First-principles data

Within r2SCAN+rVV10, the etch step (*AsF)(*F)2InF → the surface without it + InF3(g) (InF3 leaving; once the site has reacted with 3 F2) on clean InAs(110) surface (A = 1.57 nm² per surface cell) (remark: it's only for a move to another site; the saddle covers only part of the step; the saddle may be that of another motion) is found to have a zero-point vibrational energy correction to the activation barrier of -0.03 eV. Mo(NH$_{2}$)(CO)$_{4}$* → Mo(NH)(CO)$_{4}$* + H* on the Mo/N-terminated β-Mo$_{2}$N(001) surface was studied in rev-vdW-DF2 (remark: this method puts whole depositions too far uphill; a ligand is bound by another atom than usual), where its reaction energy at infinite separation of the adsorbed species equals 0.28 eV. The band of the Si-N stretch of NH2 bonded to Si (2 modes per cell) at the reacting site after the step N-H* + SiMe3(NMe2) → N-SiMe3* + HNMe2 on Si(100)-2×1 saturated with one NH$_{2}$ and one H per dimer (NH$_{2}$ groups aligned on one side of the row) (A$_{cell}$ = 1.2 nm²) was studied in r2SCAN+rVV10 (remark: the product may have lower forms), where its intensity-weighted average harmonic wavenumber equals 792 cm^-1 and its harmonic wavenumber with deuterium substituted for hydrogen equals 748 cm^-1. the elementary step W(cyclo[CCHCHCHCHCH])(C$_{6}$H$_{6}$)(ads) → W(C$_{6}$H$_{6}$)(ads) + cyclo[CCHCHCHCHCH](ads) on the W(110) surface was studied in rev-vdW-DF2 (remark: this method missed its lab check; an adsorbate's ring lies on the surface, and has nearly left its metal), where its E$_{a}$ from the adsorbed reactant equals 0.99 eV. Within DFT-r2SCAN, the point defect $\mathrm{N_{Se}}$ in 2H-Se$_{2}$W (spin-polarized, total moment 1 μB at charge state 0 and 0 μB at charge state -1) (remark: such barriers missed their lab check, and real ones can be far lower) is found to have a Marcus barrier for valence-band hole capture by the -1 charge state of 0.56 eV. Titanium diffusion via vacancies in cubic AlSc in Pm$\bar{3}$m (occupying the Sc lattice site, associated with a missing Sc atom) was studied in RPBE on r2SCAN geometries (remark: not checked against measurements), where its impurity–vacancy binding energy (positive if attractive) equals 0.13 eV. polar orthorhombic (Pca21) ZrO2 with In on 6.25% of the cation sites and compensating vacancies on 1.56% of the O sites (clamped to the polar phase's (001) plane at -2% biaxial strain, in its own lowest orientation, one quasi-random Zr30In2O63 cell) was studied in r2SCAN+rVV10, where its mean In charge state from Bader partitioning, positive for electron loss equals 2.00 e, its mean Zr charge state from Bader partitioning, positive for electron loss equals 2.69 e and its mean O charge state from Bader partitioning, positive for electron loss equals -1.34 e. Within HISS, an O vacancy with added 2 H near the interface of SiO2 on the polar faces of 4H-SiC (depth 3.1 Å from interface 1 into amorphous SiO$_{2}$, 4H-SiC Si face (0001)) (remark: one site in one model; its depth differs with its charge; not checked against measurements) is found to have an E$_{bind}$(2 H) referenced to free atoms, positive for binding, q = 0 for both initial and final states of 6.13 eV, a binding energy (positive if bound) relative to 2 free H atoms (Fermi level at mid-gap of 4H-SiC) of 6.13 eV and a binding energy (positive if bound) relative to 2 free H atoms (Fermi level at the CBM of 4H-SiC) of 6.13 eV. An O atom (neighbours Zn at 1.99 Å (which has 4 O), Zn at 2.03 Å (4 O), In at 2.11 Å (5 O), In at 2.12 Å (5 O); 2.42 Å from the defect) at interstitial H (charge -1; as H on metal; nearest metals Zn at 1.8 Å, In at 2.0 Å, Zn at 2.6 Å, Ga at 2.8 Å and Ga at 2.9 Å) in amorphous In-Ga-Zn-O (In:Ga:Zn = 1:3:2) was studied in r2SCAN ΔSCF (remark: not checked against measurements; a learned potential made the glass; usually not the lowest form at this charge; without the cell's charged background, about 0.2 eV higher per unit of positive charge), where its ΔE$_{B}$(O 1s) with respect to the pristine-film O average equals -0.83 eV. N$_{2}$H$_{4}$* → 2 NH$_{2}$* on Cp-precovered Rh(111) (1.9 Cp/nm²) (lateral cell area: 1.57 nm²) was studied in harmonic transition-state theory on RPBE//rev-vdW-DF2 (remark: any barrier to entering the layer is left out), where its log10(s$_{r}$) at 300 °C, with s$_{r}$ the reactive sticking coefficient without blocking by the layer equals -5.9. A top Zr atom (originally bonded to 6 F) carrying 1 en (en = ethylenediamine) on β-ZrF$_{4}$(100) surface (A = 1.54 nm² per surface cell) was studied in r2SCAN+rVV10, where its Bader atomic charge of Zr equals 2.82 e, its total ligand charge by Bader partitioning equals 0.29 e, its outward shift of the Zr atom equals 0.10 Å, its shortest zirconium–surface bond length equals 2.12 Å and its residual coordination number of the Zr atom to the surface equals 5. Within r2SCAN ΔSCF on r2SCAN+rVV10 geometries, a C atom (in C4H10AlO; bonded to 3 H and C; one of 2 alike) of the adsorbed product of the step N-H* + AlMe2(OiPr) → N-AlMe(OiPr)* + CH4 on NH$_{2}$-terminated α-cristobalite SiO$_{2}$(101) (4.9 NH$_{2}$/nm²) (adsorbate coverage of 0.61 per nm²) (remark: its lab check passed, but had no case like this; one of several forms of this termination; the surface is metastable, as it has a lower form; the product may have lower forms) is found to have a binding energy E$_{b}$ of the carbon 1s level with respect to the vacuum level of the surface without adsorbates (calibrated to one measured line) of 288.65 eV. Within DFT-r2SCAN, an O atom (bonded to 2 In and 1 Ga; 3.04 Å from the defect) at an O vacancy with one H 2.2 Å away (charge -1; as H on metal; the missing O was bonded to 2 In and 1 Ga; the metals nearest to the vacant site are In at 1.4 Å, In at 1.9 Å, Ga at 2.9 Å, Zn at 3.0 Å and Ga at 3.1 Å) in a-InGaZnO$_{4}$ (low density, 5.53 g/cc) (remark: not checked against measurements; a learned potential made the glass; it may ionize in a larger cell; metals trap two of the electrons, and in HSE06 such forms are almost never as stable as charge +1; without the cell's charged background, about 0.2 eV higher per unit of positive charge; with the core hole its sign may differ) is found to have a ΔE$_{B}$(O 1s, initial state) with respect to the pristine-film O average of -0.37 eV and an initial-state oxygen 1s core-electron binding energy minus that of the same atom without the defect of 0.01 eV. The band of the bend of OH bonded to two Hf (the lower in wavenumber of 2 such; one mode per cell) at the reacting site before the step N-H* + SiMe3(NMe2) → N-SiMe3* + HNMe2 on monoclinic HfO$_{2}$(001) surface after amination, with 3.8 bridging NH$_{2}$ per nm² and 3.8 bridging OH per nm² (A$_{cell}$ = 1.1 nm²) was studied in rev-vdW-DF2 (remark: not checked against measurements), where its IR intensity per cell with the field normal to the surface equals 11 km/mol. Zn+W co-substituted rocksalt AlN (cation-site fractions: 12.5% Zn, 4.17% W) (fully relaxed, single Al$_{40}$Zn$_{6}$W$_{2}$N$_{48}$ SQS) was studied in HSE06 on r2SCAN+rVV10 geometries (remark: the same calculation in r2SCAN+rVV10 missed its lab check), where its energy above the wurtzite phase equals 296.8 meV per formula unit. Within rev-vdW-DF2//r2SCAN+rVV10, hydroxylated tetragonal SrTiO$_{3}$(001) (SrO termination, reconstructed) with Sr-Sr bridging OH and lattice OH, after replacing 3.3 OH per nm² with Cl (A = 1.21 nm² per surface cell) is found to have a vacuum potential energy step change from the unmodified surface, relative to the deep-slab potential of 2.54 eV. The reaction OH* + EtOH → OEt* + H2O (surface group's replacement) on hydroxylated rutile-phase SnO$_{2}$(110) bearing 4.7 terminal and 4.7 bridging OH groups per nm² (lateral cell area of 1.29 nm²) was studied in transition-state theory on rev-vdW-DF2//r2SCAN+rVV10 (remark: not checked against measurements; a lower path may exist; sensitive to the slab's thickness), where its log10 of the surface reaction rate constant in s⁻¹, starting from the adsorbed state, at 100 °C equals 1.5, its log10 of the surface reaction rate constant in s⁻¹, starting from the adsorbed state, at 200 °C equals 3.9, its log10 of the surface reaction rate constant in s⁻¹, starting from the adsorbed state, at 300 °C equals 5.5 and its log10 of the surface reaction rate constant in s⁻¹, starting from the adsorbed state, at 400 °C equals 6.7. Within harmonic transition-state theory on r2SCAN+rVV10//rev-vdW-DF2, CHCCHC(a) → CCHCC(a) + H(a) on RuAl(110)-Al/Ru (remark: the same calculation in rev-vdW-DF2 missed its lab check on barriers; the slab's lower magnetic state isn't used) is found to have a log₁₀ of the forward rate constant k$_{f}$ (s⁻¹) at 200 °C of 6.9, a log₁₀ of the forward rate constant k$_{f}$ (s⁻¹) at 300 °C of 8.0, a log₁₀ of the forward rate constant k$_{f}$ (s⁻¹) at 400 °C of 8.8 and a log10 of the backward rate constant in site⁻¹ s⁻¹ at 300 °C and unit coverages of 6.0. Within r2SCAN+rVV10 on rescaled r2SCAN geometries, Cl trapped at a vacancy of N in HfN in Fm-3m (remark: not checked against measurements; the small cell strains the interstitial, raising its energy) is found to have a common logarithm of the vacancy content per matrix atom that puts half of the Cl in Cl–vacancy complexes at 100 °C of -72.1, a common logarithm of the vacancy content per matrix atom that puts half of the Cl in Cl–vacancy complexes at 400 °C of -39.7 and a common logarithm of the vacancy content per matrix atom that puts half of the Cl in Cl–vacancy complexes at 800 °C of -24.7. Within PBEsol on r2SCAN geometries, manganese diffusion via vacancies in hexagonal MoP in P$\bar{6}$m2 (substitutional on the Mo site, paired with a Mo vacancy, chemical potentials limited by the elemental phases or spontaneous vacancy formation, competing compounds neglected) (remark: the same calculation in r2SCAN missed its lab check; diffusion in real samples may be far faster) is found to have a Q with thermal equilibrium vacancies (Mo-rich limit) of 6.27 eV and a Q with thermal equilibrium vacancies (P-rich limit) of 4.75 eV. Within RPBE//r2SCAN+rVV10, the reaction O-H* + Ga(acac)3 → O-Ga(acac)2* + Hacac (first ligand exchange) on hydroxylated β-Ga$_{2}$O$_{3}$(010) with 5.8 terminal and 5.8 bridging OH/nm² (lateral cell area of 1.37 nm²) (remark: not checked against measurements) is found to have an E(separated products) − E(separated reactants) of 1.09 eV, a reaction energy ΔE, separated reactants → separated products, at the most favorable site found of 0.70 eV, an energy of the adsorbed products relative to the separated reactants, before desorption of 1.71 eV and an energy needed to release the adsorbed product into the gas phase of -0.62 eV. Within DFT-r2SCAN, an O atom (bonded to 3 Ga; 2.76 Å from the defect) at interstitial H (charge -1; as H on metal; nearest metals Zn at 1.6 Å, Ga at 1.8 Å, Ga at 2.7 Å, Ga at 2.8 Å and Ga at 2.8 Å) in a-GaZnO (Ga:Zn = 5:1) (remark: such values missed their lab check; a learned potential made the glass; usually not the lowest form at this charge) is found to have a ¹⁷O NMR quadrupolar coupling parameter C_Q of 6.04 MHz and an EFG asymmetry parameter η of 0.16. Within r2SCAN+rVV10, a C atom (in CH3; bonded to 3 H, and to Ti of the surface) of the adsorbed product of the step AlMe2(OiPr) → AlMe(OiPr)* + Me* on bare TiN(100) (coverage 0.86 per nm²) (remark: the program warned about the relaxation's electronic state; the product may have lower forms) is found to have a r(C-H) of 1.10 Å, a d(C–Ti_surf) of 2.17 Å and a vertical offset Δz from the highest non-H atom of the pre-adsorption surface of 2.3 Å. the pre-reactive complex in the gas-phase reaction of Ga(CH$_{3}$)$_{3}$ with (CH$_{3}$)$_{3}$CNH$_{2}$ forming Ga((CH$_{3}$)$_{3}$CNH)(CH$_{3}$)$_{2}$ and CH$_{4}$ (2S+1 = 1) was studied in r2SCAN-D4//ωB97X-D3(BJ) (remark: not checked against measurements), where its H(298 K) − ΣH(free reactants, 298 K) equals -83.5 kJ/mol. Within optB88-vdW on rev-vdW-DF2 geometries, an ordered monolayer of the carboxylic acid C11H5F17O2 (R-COOH → RCOO* + ½ H2, R = 1H,1H,2H,2H-perfluorodecyl) on unmodified titanium (0001) (2.69 molecules/nm², 1 per cell) (remark: not checked against measurements; r2SCAN+rVV10's magnetism here may be an artefact; noisy by about 0.05 eV) is found to have a work function of the bare surface of 4.58 eV. Within harmonic transition-state theory on optB88-vdW//rev-vdW-DF2, the elementary step H$_{2}$* → 2H* on Mo(321) with a Cl precoverage of 7.2 × 10¹⁴ atoms/cm² (lateral cell area: 1.11 nm²) (remark: the same calculation in rev-vdW-DF2 missed its lab check on clean surfaces' barriers) is found to have a log₁₀ of the forward rate constant k$_{f}$ (s⁻¹) at 200 °C of 12.3, a log₁₀ of the forward rate constant k$_{f}$ (s⁻¹) at 300 °C of 12.4, a log₁₀ of the forward rate constant k$_{f}$ (s⁻¹) at 400 °C of 12.5, a log10 of the backward rate constant in site⁻¹ s⁻¹ at 300 °C and unit coverages of 5.4 and a log10(s$_{r}$) at 300 °C, with s$_{r}$ the reactive sticking coefficient without blocking by the layer of -1.1. the aqueous equilibrium [Ru(SO4)(H2O)5] + SO4²⁻ ⇌ [Ru(SO4)2(H2O)4]²⁻ + H2O (ligand, in any protonation state: sulfate) was studied in ωB97M-V/SMD//B3LYP-D4 with 12 explicit outer waters (remark: this method missed its lab check; the method's mean absolute error on like measurements is 2.5 log units), where its log10 of the stability constant at 25 °C equals 3.0 and its ΔG°_rxn(25 °C) equals -17.4 kJ/mol. Within r2SCAN+rVV10, the reaction Zn (adatom) + In (top layer) → Zn (top layer) + In (adatom) (incorporation of an adatom) on clean InAs(110) (1.57 nm² cell) (remark: not checked against measurements) is found to have an energy of incorporation, negative when favorable of -0.57 eV. An O atom (bonded to 2 In and 2 Zn; 3.52 Å from the defect) at interstitial H (charge +1; as a hydroxyl; nearest metals Ga at 2.6 Å, Ga at 2.6 Å, In at 2.7 Å, Zn at 2.8 Å and Ga at 2.8 Å) in amorphous In-Ga-Zn oxide (In:Ga:Zn = 2:3:1) was studied in DFT-r2SCAN (remark: not checked against measurements; a learned potential made the glass; includes a lasting rearrangement of the glass; without the cell's charged background, about 0.2 eV higher per unit of positive charge; with the core hole its sign may differ), where its ΔE$_{B}$(O 1s, initial state) with respect to the pristine-film O average equals -0.27 eV and its initial-state oxygen 1s core-electron binding energy minus that of the same atom without the defect equals 0.09 eV. Within DD-RSH-CAM, the point defect $\mathrm{Mg_{i}}$ in ferroelectric LiO$_{3}$Ta in R3c (remark: a lower state may be missing; the guest may have taken a host atom's site; this method missed its lab check) is found to have a charge-state transition level (2+/+) under the CBM of 0.57 eV. Within TASK, an N vacancy near the interface of Si3N4 on Si(001) (0.5 Å into the Si from interface 2, at a site bonded to 3 Si) (remark: one site in one model; the carrier is trapped on other atoms nearby; its rebonding leaves an atom further out short of a bond; not converged with the cell's size; the same calculation in HSE06 missed its lab check) is found to have an E(0/-1) − E$_{V}$, with E$_{V}$ of Si of 0.25 eV. substitutional Ti on Si sites at the (114)[1$\bar{1}$0] symmetric tilt grain boundary of C11b-MoSi$_{2}$ (Si substitutional site, 3.0 Å off the boundary plane, 1 solute/0.81 nm²) was studied in DFT-r2SCAN (remark: not checked against measurements), where its segregation energy E$_{seg}$ (zero: solute substituting in bulk MoSi$_{2}$, negative: bound) equals -0.26 eV.